formula  case  functional  remark  equilibrium defect charge state for EF at the monoclinic HfO2 VBM [e]
O vacancy near the interface between monoclinic HfO2(001) and amorphous SiO2, HfO2 on top  6.2 Å into the amorphous SiO2 from interface 1  TASK  one site in one model; shallow levels aren't counted; includes a wider rearrangement of the stack  2